| crystal | space group | functional | remark | highest phonon wavenumber at q = 0 (without LO–TO splitting) [cm⁻¹] |
|---|---|---|---|---|
| Na<sub>2</sub>CsF<sub>3</sub> | Immm | DFT (PBEsol) | without LO-TO splitting | 294 |